Computed values

r2SCAN predicts that the (001) facet of Ta$_3$Ca$_2$Li$_2$O$_{10}$ (space group I4/mmm) has a work function φ of 1.40 eV. r2SCAN gives the (01$\bar{1}$8) facet of Al$_3$Pd$_4$Sc (space group R$\bar{3}$m) a work function φ of 4.41 eV. r2SCAN predicts that the (105) surface of Mn2Al (space group I4/mmm) has a work function φ of 4.28 eV. PBEsol gives the (103) facet of Ir$_3$Si (space group I4/mcm) a work function φ of 5.08 eV. r2SCAN gives the (310) surface of Mn3Pd7 (space group C2/m) a work function φ of 4.45 eV. r2SCAN predicts that the (100) facet of Nb$_8$BaO$_{14}$ (space group Pbam) has a work function φ of 5.08 eV.